With mBEEF, we obtain for Cs3Br2Cl (space group Cmcm) (remark: doubtful) a hole mass (harmonic mean over directions) of 2.295 m_e.
Calculations on Mo3Co2Ni (space group P-6m2) with HSE06 yield a net magnetic moment of 0.52 μB/atom.
Calculations on AlBiSe (space group P2_1/m) (under uniaxial strain of +2.4% in the [010] direction) with r2SCAN+D3(BJ) yield a lowest optical phonon at the zone centre (negative if imaginary) of 49.71 cm⁻¹.
As measured, Y2O3 (Ia-3) has a static permittivity of 15 (gate dielectric). Calculations on monoclinic yttrium(III) oxide with PBEsol yield a static dielectric constant of 21.8.
Calculations on PtS2Cl6 (space group P-1) (at p = 8 GPa) with r2SCAN+D3(BJ) (remark: without LO-TO splitting) yield a highest zone-center phonon frequency of 506 cm-1.
With HSE06, we obtain for CaZrGeO5 (space group C2/c) (+1.6% biaxial strain in the (001) plane) a theoretical band gap of 5.55 eV.
Calculations on InGaSe2 (space group Cc) with DD-r2SCANH yield a theoretical band gap of 1.42 eV.
With MACE-MPA-0 (machine-learned potential), we obtain for Heusler LuPd2Sn (+1.5% shear, axes [001] and [110]) (remark: without LO-TO splitting) a highest zone-center phonon frequency of 139 cm-1.